Σ13 (52-70)[0001] symmetric tilt grain boundary in hcp Ru
functional: r2SCAN
shortest Ru-Ru distance: 2.19 Å